First-principles data

| formula | space group | case | functional | remark | result |
|---|---|---|---|---|---|
| S2ScSi2V | P4mm | - | DFT-PBE | - | DOS within ~0.4 eV of EF 0.455 states/eV per atom |
| Cr3Si-type trimolybdenum silicide | - | neutral Si monovacancy (V_Si), 32-atom cell | DFT (r2SCAN) | - | DOS within ~0.4 eV of EF 0.458 states/eV per atom |
| V3Si | P42/mmc | Ta substituting for V (next to 4 Si and 10 V), under +1.5% of biaxial strain in the (001) plane, 4.17% Ta | DFT (r2SCAN) | doubtful | DOS within ~0.4 eV of EF 1.073 states/eV per atom |
| C3Nb4Si MAX phase | - | Sb dopant on a Si site (Sb_Si), 16.7% Sb | DFT-PBE | - | DOS within ~0.4 eV of EF 0.423 states/eV per atom |
| Hf2Sn2Se3STe4 | - | sheet | DFT-PBEsol | - | DOS within ~0.4 eV of EF 0.255 states/eV per atom; enthalpy of mixing from the two-dimensional end members HfSnSe2Te2 and HfSnS2Te2 of the same structure type -1.435 meV atom⁻¹ |
| Al2Co | P-3m1 | - | rSCAN | - | DOS within ~0.4 eV of EF 0.475 states/eV per atom; spin polarisation in the vicinity of the Fermi level -25.30 %; maximum atom-resolved spin moment 0.947 μ_B |
| Au4In2Rb | I4/mcm | neutral In antisite on the Au site (In_Au), 28-atom cell | DFT (r2SCAN) | - | DOS within ~0.4 eV of EF 0.343 states/eV per atom |
| Al2C4Ta3Ti3 | P-3m1 | - | RPBE | - | DOS within ~0.4 eV of EF 0.309 states/eV per atom |